formula & case & method & remark & calculated thin-slab bandgap (before the etch step, surface states included) [eV] & E_HOMO − E_vac of the slab before reaction [eV] & LUMO level of the slab before the etch step (E_vac = 0) [eV] & calculated E_gap (thin slab, incl. surface states, TS) [eV] \\
\hline
silylated a-SiO2 (OSiMe3: 2.1 nm⁻², OH: 2.1 nm⁻²) & etch step (*O)3Si(OSi(CH3)3) + HF(g) + HF(g) → (*O)3SiF + HF(g) + Si(CH3)3(OH)(g) (HF replacing OSi(CH3)3, with a second HF as the proton's relay), initial d(Si-O) = 1.59, 1.61, 1.65, 1.65 Å at the reacting Si, 1.59 Å bond broken, cell area 1.45 nm² & HSE06-D3(BJ)//r²SCAN+rVV10 & one patch of a glass that a learned potential made; one site of one small amorphous model & 6.50 & -7.68 & -1.18 & 6.65 \\